Simulation summary

According to HISS, Ge on Si's site next to Zn on Si's site in diamond cubic Si [Fd-3m] (net spin 2 μB at charge 0 and 1 μB at charge -1) (remark: the spin is unsure) has a mass-weighted displacement ΔQ between the charge states (0/-1) of 1.44 amu^½ Å and a largest displacement of an atom between the charge states (0/-1) of 0.10 Å.
At the r²SCAN level, an In atom (bonded to 6 O at 2.05 to 2.49 Å) in amorphous oxide of In and Ga in the atomic ratio 3:1 (defect-free, quenched sample 7) (remark: such values missed their lab check, which had only other elements; a learned potential made the glass) shows a quadrupole coupling C_Q of ¹¹⁵In of -206 MHz and a field-gradient asymmetry η of 0.88.
At the HSE06 on r²SCAN geometries level, an Rh atom inserted into amorphous SiBCN containing 8% H (mean over cells' lowest sites) (remark: not checked against measurements; the glass is a bond-switching model; the guest binds to a flaw of the glass in some cells; charge or spin leaves the guest in some cells) shows a transition level above valence band (+1/-1) of 1.88 eV.
According to PBE0-D3(BJ)/SMD//B3LYP-D4, aqueous Si-O scission with F⁻ as the etching species (Si(OSiH3)(OH)2-OSiH3 cluster for SiO2) (6 further explicit waters, etchant at 1 mol/L, associative path) (remark: this method missed its lab check) has a Gibbs energy of the reactant complex relative to the separated reactants (25 °C) of -0.4 kJ/mol, a Gibbs energy of the first transition state relative to the separated reactants (Si-F forms, 25 °C) of 33.6 kJ/mol, a Gibbs energy of the intermediate relative to the separated reactants (adduct, 25 °C) of 20.1 kJ/mol, a Gibbs energy of the second transition state relative to the separated reactants (Si-O breaks, 25 °C) of 59.0 kJ/mol and a Gibbs energy of the product complex relative to the separated reactants (25 °C) of 13.7 kJ/mol.